Calculated properties

tetragonal MgLaMn₂Al [I-4m2, tetragonal] by HSEsol (remark: doubtful: it relaxed to a cell whose proportions differ from the given one's by over 8%) -> lowest zone-center optical phonon frequency (negative if imaginary) 93.53 cm⁻¹
orthorhombic Li₂SnSe₃ [Imm2, orthorhombic] by DFT-r2SCAN -> formation enthalpy -0.96 eV/atom
tetragonal CaRhNiSi₂ [I-4m2, tetragonal] by SOGGA -> formation enthalpy -0.83 eV/atom
tetragonal CdPbAs₂ [P-4m2, tetragonal] by DFT (LDA) (remark: without LO-TO splitting) -> ω_max(Γ) 207 cm⁻¹
rhombohedral ordered SnS₀.₂Se₀.₄Te₀.₄ [R-3m, rhombohedral] by PET-OMat-S (machine-learned potential) (remark: without LO-TO splitting) -> ω_max(Γ) 191 cm⁻¹
hexagonal YPtAl [P-62m, hexagonal] by DFT-PBEsol -> Voigt–Reuss–Hill shear modulus 39.82 GPa, Young's modulus (Voigt–Reuss–Hill average) 107.5 GPa, elastic constant C11 157.0 GPa, elastic constant C12 84.21 GPa, elastic constant C13 109.8 GPa, elastic constant C33 163.3 GPa
orthorhombic LuFBr₂ [Immm, orthorhombic] by rVV10 -> Γ-point frequency of the computational cell's topmost phonon branch 508.9 cm⁻¹
rhombohedral BTe [R3m, rhombohedral] by r2SCAN+rVV10 -> density 5.497 g/cm^3, mean NN distance 2.006 Å, lattice constant a 3.549 Å, length of lattice vector c 23.00 Å, average distance from the Te site to its 3 nearest neighbors 2.303 Å